Simulation summary

We ran HSE on the (20-1) face of Na(CH4ON2)Cl·H2O [C2] (H termination above O, H and H, from the bulk band edges) and found that its electron affinity is 1.38 eV. We ran r2SCAN+U on a substitutionally disordered alloy of BiFe0.75Al0.25O3 [R3c] and found that its volume is 12.2 Å³/atom. When the (0001) face of Y10Ga3Sb3 [P-62m] (2 Y termination above Y3Ga3) is calculated with r²SCAN, the work function is 2.61 eV. When a Zn-on-Ga substitution in AgMg2GaTe4 [I-42m] (at the chemical potential limit most favorable to the defect) is calculated with r2SCAN+rVV10 with HSE06 band edges, the formation energy with Fermi level at valence band top (charge 0) is 1.10 eV and the formation energy with Fermi level at valence band top (charge -1) is 1.25 eV.